Calculated properties

At the GGA-PBEsol level, GaCuCa2 (space group Fm-3m, no. 225) shows a N(E) within ~0.2 eV of E_F of 0.641 states/eV per atom, a mean magnitude of the group velocity on the Fermi surface of 5.885 10⁵ m/s, a polycrystalline shear modulus in the Voigt-Reuss-Hill approximation of 23.28 GPa, an E_Hill of 59.25 GPa, an elastic constant C11 of 59.34 GPa and an elastic constant C12 of 35.44 GPa.
At the r2SCAN+rVV10 level, RuRh4Ti5 (space group P4/mmm) shows a N(E) within ~0.2 eV of E_F of 1.080 states/eV per atom.
According to HSE, C3Ge3Si2 (space group Pmm2, no. 25) has a N(E) within ~0.2 eV of E_F of 0.094 states/eV per atom.
According to HSE, Mn4CP (space group I422) (remark: doubtful: it relaxed to a cell whose proportions differ from the given one's by over 8%) has a N(E) within ~0.2 eV of E_F of 0.324 states/eV per atom, an electron spin polarization in an energy window around E_F of -21.26 % and a maximum site-projected spin moment of 3.705 μ_B.